First-principles data

| Crystal | System | Method | Remark | Result |
|---|---|---|---|---|
| monolayer GaSe-type AlSe on a polar monolayer of CuInP2Se6 | √3×√3 on 1×1 cells, rotated by 30°, the polar layer strained to fit, as the polar layer's dipole switches from away from GaSe-type AlSe to toward it | r2SCAN+rVV10 | not checked against measurements | change in energy -0.84 meV/Å²; change in the electrostatic potential step (vacuum above minus below) 0.705 V; change in the conduction band offset (GaSe-type AlSe's edge minus the polar layer's) -0.438 eV; change in the mean electrostatic potential at GaSe-type AlSe's atoms relative to the polar layer's 0.337 V |
| GaSe monolayer on a polar single-layer CuBiP2Se6 substrate | √3×√3 on 1×1 cells, rotated by 30°, the polar layer strained to fit, as the polar layer's dipole switches from away from GaSe to toward it | r2SCAN+rVV10 | not checked against measurements | change in energy -0.40 meV/Å²; change in the electrostatic potential step (vacuum above minus below) 0.565 V; change in the mean electrostatic potential at GaSe's atoms relative to the polar layer's 0.270 V |
| monolayer SnS2 on a polar monolayer of CuBiP2S6 | √3×√3 on 1×1 cells, rotated by 30°, the polar layer strained to fit, as the polar layer's dipole switches from away from SnS2 to toward it | optB86b-vdW | not checked against measurements | change in energy -1.17 meV/Å²; change in the electrostatic potential step (vacuum above minus below) 0.599 V; change in the conduction band offset (SnS2's edge minus the polar layer's) -0.346 eV; change in the mean electrostatic potential at SnS2's atoms relative to the polar layer's 0.339 V |